formula  case  theory  remark  greatest force pulling the departing fragment back [eV/Å]  rise of the departing fragment at the greatest force [Å]
HCl-modified (5.2 nm⁻²) reconstructed a-InGaZnO4 surface with OH  recoil ejection of ZnCl from the surface, kick along the outward normal to the group ZnCl as a whole, which has 1 Zn-O and 2 Zn-Cl bonds to the surface and whose Zn lies 1.47 Å below the highest atom, 1.16 nm² cell at 0 K, one trajectory after a recoil of 4.243 eV, the departing fragment being the kicked atoms with any ligands that hung on them, less any that have broken away  r2SCAN molecular dynamics  a learned potential made the glass  2.41  0.93
H/Si(111) (initially one H atop each surface Si) with 5.2 × 10¹⁴ cm⁻² of the H replaced by I  recoil ejection of SiI from the surface, kick along the outward normal to the group SiI as a whole, which has 3 Si-Si bonds to the surface and whose Si lies 2.45 Å below the highest atom, 1.15 nm² cell at 0 K, one trajectory after a recoil of 29.17 eV, the departing fragment being the kicked atoms with any ligands that hung on them, less any that have broken away  r2SCAN molecular dynamics  -  4.38  1.22
reconstructed amorphous SiO2 with OH  recoil ejection of Si from the surface, kick along the outward normal to the Si atom and not to its ligands, which has 4 Si-O bonds to the surface or its ligands and lies 2.57 Å below the highest atom, 1.45 nm² cell at 0 K, one trajectory after a recoil of 29.8 eV, the departing fragment being the kicked atoms with any ligands that hung on them, less any that have broken away  r2SCAN molecular dynamics  a learned potential made the glass  6.60  0.34
clean Mo(110) surface after addition of 1.2 H/nm²  recoil ejection of MoH from the surface, kick along the outward normal to the group MoH as a whole with ligands that it shared with its neighbours, which has 10 Mo-Mo and 2 H-Mo bonds to the surface and whose Mo lies 1.11 Å below the highest atom, 0.84 nm² cell at 0 K, one trajectory after a recoil of 7.852 eV, the departing fragment being the kicked atoms with any ligands that hung on them, less any that have broken away  r2SCAN molecular dynamics  -  2.88  0.54
β-Si3N4(0001) with 6.0 F and 6.0 NH per nm²  recoil ejection of SiF from the surface, kick along the outward normal to the group SiF as a whole, which has 3 Si-N bonds to the surface and whose Si lies 1.28 Å below the highest atom, 1.50 nm² cell at 0 K, one trajectory after a recoil of 21.86 eV, the departing fragment being the kicked atoms with any ligands that hung on them, less any that have broken away  r2SCAN molecular dynamics  -  9.38  1.03
(-111) facet of monoclinic ZrO2, bare before replacement of O by 2 F at 6.8 nm⁻²  recoil ejection of ZrF from the surface, kick along the outward normal to the group ZrF as a whole with ligands that it shared with its neighbours, which has 4 Zr-O, 3 Zr-F and 1 F-Zr bonds to the surface and whose Zr lies 2.95 Å below the highest atom, 1.33 nm² cell at 0 K, one trajectory after a recoil of 14.21 eV, the departing fragment being the kicked atoms with any ligands that hung on them, less any that have broken away  r2SCAN molecular dynamics  may be off, as the trajectory didn't conserve energy well  6.06  0.59